DFT results

## SrMgCu₂Hg₂ intermetallic (P-3m1, No. 164)
r²SCAN results
density: 8.196 g/cm³
mean distance to the nearest neighbour: 2.798 Å
lattice constant a: 4.523 Å
lattice constant c: 7.322 Å
mean distance from the Hg site to its 7 nearest neighbours: 2.808 Å